Computed values

MgMnGe2O6 in C2/c
functional: r2SCAN+U
rms vibrational amplitude of Ge in the a direction at 298 K: 0.063 Å
rms displacement of Ge along the b axis at 298 K: 0.068 Å
rms displacement of Ge along c at 298 K: 0.063 Å
rms vibrational amplitude of O in the a direction at 298 K: 0.082 Å
rms displacement of O along the b axis at 298 K: 0.082 Å
rms displacement of O along c at 298 K: 0.077 Å

Ca1 Co1 O7 P2 in P-1
functional: r2SCAN+U
rms vibrational amplitude of P in the a direction at 298 K: 0.075 Å
rms displacement of P along the b axis at 298 K: 0.070 Å
rms displacement of P along c at 298 K: 0.068 Å
rms vibrational amplitude of O in the a direction at 298 K: 0.100 Å
rms displacement of O along the b axis at 298 K: 0.092 Å
rms displacement of O along c at 298 K: 0.089 Å

magnesium orthogermanate in Imma
functional: r²SCAN
rms vibrational amplitude of Mg in the a direction at 298 K: 0.069 Å
rms displacement of Mg along the b axis at 298 K: 0.067 Å
rms displacement of Mg along c at 298 K: 0.068 Å
rms vibrational amplitude of Ge in the a direction at 298 K: 0.064 Å
rms displacement of Ge along the b axis at 298 K: 0.054 Å
rms displacement of Ge along c at 298 K: 0.053 Å

Bi1 Cs2 Sb1 Sr2 in P4mm
functional: r2SCAN+rVV10
rms displacement of Sb along c at 298 K: 0.142 Å
root-mean-square displacement of antimony perpendicular to the c axis at 298 K: 0.138 Å

O6 Se1 Sr1 V1 in P-31c
functional: r²SCAN
rms displacement of O along c at 298 K: 0.092 Å
root-mean-square displacement of oxygen perpendicular to the c axis at 298 K: 0.089 Å

sodium tellurite in P21/c
functional: r²SCAN
rms vibrational amplitude of Na in the a direction at 298 K: 0.121 Å
rms displacement of Na along the b axis at 298 K: 0.124 Å
rms displacement of Na along c at 298 K: 0.128 Å
rms vibrational amplitude of Te in the a direction at 298 K: 0.087 Å
rms displacement of Te along the b axis at 298 K: 0.089 Å
rms displacement of Te along c at 298 K: 0.092 Å

Fe5 Si1 in P-3m1
functional: r²SCAN
rms displacement of Fe along c at 298 K: 0.067 Å
root-mean-square displacement of iron perpendicular to the c axis at 298 K: 0.069 Å
rms displacement of Si along c at 298 K: 0.081 Å
root-mean-square displacement of silicon perpendicular to the c axis at 298 K: 0.084 Å

Ag2 Cd1 S2 Se2 Si1 in Fmm2
functional: r²SCAN
rms vibrational amplitude of S in the a direction at 298 K: 0.116 Å
rms displacement of S along the b axis at 298 K: 0.145 Å
rms displacement of S along c at 298 K: 0.130 Å

Ba1 Cu1 Gd1 Te3 in Cmcm
functional: r2SCAN+rVV10
rms vibrational amplitude of Cu in the a direction at 298 K: 0.147 Å
rms displacement of Cu along the b axis at 298 K: 0.135 Å
rms displacement of Cu along c at 298 K: 0.138 Å
rms vibrational amplitude of Te in the a direction at 298 K: 0.099 Å
rms displacement of Te along the b axis at 298 K: 0.106 Å
rms displacement of Te along c at 298 K: 0.108 Å

Pd1 Sr1 Zn1 in Pnma
functional: r²SCAN
rms vibrational amplitude of Sr in the a direction at 298 K: 0.102 Å
rms displacement of Sr along the b axis at 298 K: 0.108 Å
rms displacement of Sr along c at 298 K: 0.105 Å
rms vibrational amplitude of Pd in the a direction at 298 K: 0.119 Å
rms displacement of Pd along the b axis at 298 K: 0.105 Å
rms displacement of Pd along c at 298 K: 0.116 Å

Ba3 Ge6 N4 O9 in P3
functional: r²SCAN
rms displacement of N along c at 298 K: 0.131 Å
root-mean-square displacement of nitrogen perpendicular to the c axis at 298 K: 0.080 Å

BTO in C2/c
functional: r²SCAN
rms vibrational amplitude of O in the a direction at 298 K: 0.112 Å
rms displacement of O along the b axis at 298 K: 0.119 Å
rms displacement of O along c at 298 K: 0.092 Å

Cu1 Mn1 O8 P2 in P21/m
functional: r2SCAN+U
rms vibrational amplitude of P in the a direction at 298 K: 0.091 Å
rms displacement of P along the b axis at 298 K: 0.068 Å
rms displacement of P along c at 298 K: 0.073 Å
rms vibrational amplitude of O in the a direction at 298 K: 0.106 Å
rms displacement of O along the b axis at 298 K: 0.101 Å
rms displacement of O along c at 298 K: 0.102 Å

Ga1 Nd3 O6 in Cmc21
functional: r²SCAN
rms vibrational amplitude of Nd in the a direction at 298 K: 0.068 Å
rms displacement of Nd along the b axis at 298 K: 0.069 Å
rms displacement of Nd along c at 298 K: 0.067 Å
rms vibrational amplitude of Ga in the a direction at 298 K: 0.076 Å
rms displacement of Ga along the b axis at 298 K: 0.069 Å
rms displacement of Ga along c at 298 K: 0.061 Å

CaTi(SO4)3 in R3c
functional: r²SCAN
rms displacement of Ca along c at 298 K: 0.104 Å
root-mean-square displacement of calcium perpendicular to the c axis at 298 K: 0.100 Å
rms displacement of Ti along c at 298 K: 0.074 Å
root-mean-square displacement of titanium perpendicular to the c axis at 298 K: 0.077 Å
rms displacement of S along c at 298 K: 0.087 Å
root-mean-square displacement of sulfur perpendicular to the c axis at 298 K: 0.089 Å

Pd3S in Cmcm
functional: r²SCAN
rms vibrational amplitude of Pd in the a direction at 298 K: 0.083 Å
rms displacement of Pd along the b axis at 298 K: 0.081 Å
rms displacement of Pd along c at 298 K: 0.118 Å
rms vibrational amplitude of S in the a direction at 298 K: 0.080 Å
rms displacement of S along the b axis at 298 K: 0.074 Å
rms displacement of S along c at 298 K: 0.090 Å